Simulation summary

With rev-vdW-DF2, we obtain for a 3-layer stack of α-In2Se3-type Ga2Se3 (fourfold side up) in AcBbA BaCcB CbAaC stacking (anion positions in capital letters, lowest atomic plane first) (remark: not checked against measurements; rough, as the gap is nearly or fully closed) a change in electrostatic potential from the bottom vacuum to the top vacuum of 2083.1 mV and a perpendicular 2D polarization P_⊥ (positive from bottom to top) of 18.444 pC/m. With rev-vdW-DF2, we obtain for a bilayer of PtSSe (Se-Pt-S from the bottom) on H-MoTe2 in AbA CaB stacking (site letters run upward, cations lowercase and anions uppercase, layers constrained to equal in-plane lattice constants) (remark: not checked against measurements) a change in electrostatic potential from the bottom vacuum to the top vacuum of -810.0 mV, an interlayer shear frequency ω_S in the rigid-layer model of 16.1 cm⁻¹ and an interlayer breathing frequency ω_LB in the rigid-layer model of 25.5 cm⁻¹. With rev-vdW-DF2, we obtain for a SnSSe/ZrSe₂ van der Waals bilayer midway between AbC AbC and AbC BcA stacking, upper SnSSe layer with S facing ZrSe₂, Se facing vacuum and Sn in between (site letters run upward, cations lowercase and anions uppercase, layers constrained to equal in-plane lattice constants) (remark: not checked against measurements; rough, as the gap is nearly or fully closed) a change in electrostatic potential from the bottom vacuum to the top vacuum of 241.0 mV. With optB86b-vdW, we obtain for a bilayer of GaSe-type GaInS2 (S-Ga-In-S from the bottom) on PtSe2 in AbC AccA stacking (site letters run upward, cations lowercase and anions uppercase, layers constrained to equal in-plane lattice constants) (remark: not checked against measurements) a change in electrostatic potential from the bottom vacuum to the top vacuum of -227.1 mV, an interlayer shear frequency ω_S in the rigid-layer model of 16.2 cm⁻¹ and an interlayer breathing frequency ω_LB in the rigid-layer model of 25.6 cm⁻¹. Calculations on PtSSe stacked AbC BaC on a PtS₂ layer, its Se side down and S side up (Se-Pt-S) (site letters run upward, cations lowercase and anions uppercase, layers constrained to equal in-plane lattice constants) with rev-vdW-DF2 (remark: not checked against measurements) yield a change in electrostatic potential from the bottom vacuum to the top vacuum of -595.0 mV, an interlayer shear frequency ω_S in the rigid-layer model of 17.8 cm⁻¹ and an interlayer breathing frequency ω_LB in the rigid-layer model of 28.3 cm⁻¹. Calculations on a bilayer of BiTeCl (Te-Bi-Cl from the bottom) in AbC CaB stacking (anion positions in capital letters, lowest atomic plane first) with HSE06-D3(BJ) on r²SCAN+rVV10 geometries (remark: not checked against measurements) yield a change in electrostatic potential from the bottom vacuum to the top vacuum of -2122.5 mV.